PET-OMAD-S (machine-learned potential) predicts that TaNbN (Cm) has a ΔEf of -1.08 eV/atom.
rev-vdW-DF2 gives BiIn2GaTe6 (Cm) a ΔEf of -0.22 eV/atom.
PBEsol gives Sc2ZrIn (P4/mmm) a ΔEf of -0.28 eV/atom.
PBEsol gives Ba2BiCl (R-3m) a ΔEf of -1.55 eV/atom.
optB88-vdW predicts that Sr2NiTaO6 (Fm-3m) (ferromagnetic) has a ΔEf of -2.95 eV/atom.
PBEsol predicts that Hf5W4 (I4/mmm) has a ΔEf of 0.07 eV/atom.
SevenNet-l3i5 (machine-learned potential) predicts that Ag8Ni (I4/mmm) has a ΔEf of 0.09 eV/atom.
r²SCAN gives SrAu2Ga2 (Fddd) a ΔEf of -0.54 eV/atom.
mBEEF predicts that YTiCu6 (Pmm2) (remark: doubtful: it includes the strain energy of another functional's geometry) has a ΔEf of -0.15 eV/atom.
HSE06 gives Sr2RuAlO6 (Fm-3m) (remark: not the ground state; doubtful: it includes the strain energy of another functional's geometry) a ΔEf of -2.45 eV/atom.
r²SCAN gives Li8Cu (I4/mmm) a ΔEf of 0.03 eV/atom.
PET-OMat-S (machine-learned potential) predicts that Mn2NiPd (P4/nmm) (remark: not the ground state) has a ΔEf of -0.06 eV/atom.
SCAN predicts that HfTiMoPd (P4mm) has a ΔEf of -0.50 eV/atom.
HSE06 predicts that ordered Sn0.5Ge0.5O2 (I-4m2) has a ΔEf of -1.57 eV/atom.
HSE06 predicts that SrNiPdSi (P6_3mc) (remark: doubtful: it includes the strain energy of another functional's geometry) has a ΔEf of -0.63 eV/atom.
PBEsol gives ReTe2 (P-3m1) (remark: doubtful: it includes the strain energy of another functional's geometry) a ΔEf of 0.30 eV/atom.